First-principles data

ZnO2 (zinc dioxide) [Pa-3], ε_biax = +1% in the (110) plane, all other strains zero / PBEsol (remark: without LO-TO splitting) / ω_max(Γ): 859 cm-1